First-principles data

At the r²SCAN+rVV10 level, a Si atom (in C3H9Si; bonded to 3 C, and to Pt of the surface) of reacted SiHMe3 (split into C3H9Si (on Pt) and H (on Pt)) on clean Pt(111) (coverage 0.94 × 10¹⁴ cm⁻²) (remark: other products may be lower) shows a Si–C bond length of 1.87 angstrom, a Si–Pt bond length to the surface of 2.37 angstrom and a vertical distance above the highest heavy atom of the adsorbate-free surface of 2.6 angstrom.